DFT results

intermediate in the aqueous cleavage of the Ga-P bond of Ga(OH)2(H2O)-PH2 (a cluster model of GaP) by acid hydrolysis with H3O⁺, 1 further explicit water, etchant at 1 mol/L, hydrolysis; at this point: with the bond whole and no new group other than water on the metal by ωB97M-V/SMD//B3LYP-D4 => Ga-P Wiberg bond order (bond to the leaving group) 0.67, intrinsic atomic orbital charge on the central Ga 1.27 e, intrinsic atomic orbital charge on the leaving P 0.31 e